DFT results

compound; space group; system; functional; E_surf [J m⁻²]
Zn2SnSiAs4; I-42m; (102) surface; r2SCAN+rVV10; 0.84